Q: What does r2SCAN give for IrS₂ [Pnma]?
A: The phonon free energy at 50 K is 51 meV per atom, the phonon free energy at 100 K is 49 meV per atom, the phonon free energy at 200 K is 39 meV per atom, the phonon free energy at 298 K is 20 meV per atom, the phonon free energy at 600 K is -78 meV per atom and the phonon free energy at 1000 K is -265 meV per atom.

Q: What does r2SCAN give for KGdPdO₃ [C2/m]?
A: The phonon free energy at 50 K is 50 meV per atom, the phonon free energy at 100 K is 47 meV per atom, the phonon free energy at 200 K is 33 meV per atom, the phonon free energy at 298 K is 11 meV per atom, the phonon free energy at 600 K is -98 meV per atom and the phonon free energy at 1000 K is -299 meV per atom.

Q: What does r2SCAN+rVV10 give for Li(NH3)I [Cmc21]?
A: The phonon free energy at 50 K is 180 meV per atom, the phonon free energy at 100 K is 176 meV per atom, the phonon free energy at 200 K is 161 meV per atom, the phonon free energy at 298 K is 140 meV per atom, the phonon free energy at 600 K is 47 meV per atom and the phonon free energy at 1000 K is -119 meV per atom.

Q: What does r2SCAN give for Co3NiSi8 [Pm-3m]?
A: The phonon free energy at 50 K is 55 meV per atom, the phonon free energy at 100 K is 54 meV per atom, the phonon free energy at 200 K is 47 meV per atom, the phonon free energy at 298 K is 30 meV per atom, the phonon free energy at 600 K is -58 meV per atom and the phonon free energy at 1000 K is -233 meV per atom.

Q: What does r2SCAN give for LiEuPS4 [I41/acd]?
A: The phonon free energy at 50 K is 46 meV per atom, the phonon free energy at 100 K is 42 meV per atom, the phonon free energy at 200 K is 26 meV per atom, the phonon free energy at 298 K is 1 meV per atom, the phonon free energy at 600 K is -117 meV per atom and the phonon free energy at 1000 K is -330 meV per atom.

Q: What does r2SCAN+rVV10 give for ZnAs₂O₄ [P2₁/c]?
A: The phonon free energy at 50 K is 64 meV per atom, the phonon free energy at 100 K is 62 meV per atom, the phonon free energy at 200 K is 50 meV per atom, the phonon free energy at 298 K is 31 meV per atom, the phonon free energy at 600 K is -65 meV per atom and the phonon free energy at 1000 K is -247 meV per atom.

Task: estimate the r2SCAN+U result for CeOCl [P4/nmm].
Answer: phonon free energy at 50 K 41 meV per atom, phonon free energy at 100 K 38 meV per atom, phonon free energy at 200 K 23 meV per atom, phonon free energy at 298 K -3 meV per atom, phonon free energy at 600 K -121 meV per atom and phonon free energy at 1000 K -337 meV per atom

Q: What does r2SCAN+U give for calcite-type FeBO3 [R-3c]?
A: The phonon free energy at 50 K is 100 meV per atom, the phonon free energy at 100 K is 100 meV per atom, the phonon free energy at 200 K is 95 meV per atom, the phonon free energy at 298 K is 85 meV per atom, the phonon free energy at 600 K is 23 meV per atom and the phonon free energy at 1000 K is -109 meV per atom.

Task: estimate the r2SCAN result for Ag3SbF12 [P-1].
Answer: phonon free energy at 50 K 47 meV per atom, phonon free energy at 100 K 43 meV per atom, phonon free energy at 200 K 27 meV per atom, phonon free energy at 298 K 1 meV per atom, phonon free energy at 600 K -118 meV per atom and phonon free energy at 1000 K -332 meV per atom

Task: estimate the r2SCAN result for NpAm₆O₁₂ [R3̄].
Answer: phonon free energy at 50 K 48 meV per atom, phonon free energy at 100 K 45 meV per atom, phonon free energy at 200 K 32 meV per atom, phonon free energy at 298 K 10 meV per atom, phonon free energy at 600 K -99 meV per atom and phonon free energy at 1000 K -300 meV per atom

Q: What does r2SCAN give for beta-MoSi₂?
A: The phonon free energy at 50 K is 54 meV per atom, the phonon free energy at 100 K is 54 meV per atom, the phonon free energy at 200 K is 46 meV per atom, the phonon free energy at 298 K is 29 meV per atom, the phonon free energy at 600 K is -59 meV per atom and the phonon free energy at 1000 K is -235 meV per atom.

Task: estimate the r2SCAN result for SrNiOS [P4/nmm].
Answer: phonon free energy at 50 K 39 meV per atom, phonon free energy at 100 K 36 meV per atom, phonon free energy at 200 K 21 meV per atom, phonon free energy at 298 K -5 meV per atom, phonon free energy at 600 K -125 meV per atom and phonon free energy at 1000 K -342 meV per atom

Task: estimate the r2SCAN result for δ1-LiZnPO₄.
Answer: phonon free energy at 50 K 88 meV per atom, phonon free energy at 100 K 87 meV per atom, phonon free energy at 200 K 79 meV per atom, phonon free energy at 298 K 65 meV per atom, phonon free energy at 600 K -9 meV per atom and phonon free energy at 1000 K -160 meV per atom

Task: estimate the r2SCAN+rVV10 result for Mg₂In₂Se₅ [P3̄m1].
Answer: phonon free energy at 50 K 27 meV per atom, phonon free energy at 100 K 22 meV per atom, phonon free energy at 200 K -1 meV per atom, phonon free energy at 298 K -35 meV per atom, phonon free energy at 600 K -182 meV per atom and phonon free energy at 1000 K -436 meV per atom

Task: estimate the r2SCAN result for Ba₂TiO₄ [P2₁/c].
Answer: phonon free energy at 50 K 53 meV per atom, phonon free energy at 100 K 49 meV per atom, phonon free energy at 200 K 34 meV per atom, phonon free energy at 298 K 10 meV per atom, phonon free energy at 600 K -103 meV per atom and phonon free energy at 1000 K -310 meV per atom

Q: What does r2SCAN give for Er(OH)₃ [P6₃/m]?
A: The phonon free energy at 50 K is 165 meV per atom, the phonon free energy at 100 K is 164 meV per atom, the phonon free energy at 200 K is 157 meV per atom, the phonon free energy at 298 K is 145 meV per atom, the phonon free energy at 600 K is 77 meV per atom and the phonon free energy at 1000 K is -59 meV per atom.